{"compound": "hexagonal BaI2", "method": "r2SCAN, of the electrons alone", "optical anisotropy Δn": 0.031, "index of refraction": 2.034}
{"compound": "ScSCl", "space_group": "Pmmn, #59", "method": "r2SCAN+rVV10", "electron effective mass for density of states calculations [m_0]": 4.23, "electron effective mass in the lightest direction [m_0]": 1.22, "m*e along the heaviest axis [m_0]": 2.40, "vertical energy gap from the conduction band edge to the next band up [eV]": 0.04, "hole density-of-states effective mass [m_0]": 1.74, "smallest principal effective mass of holes [m_0]": 0.39}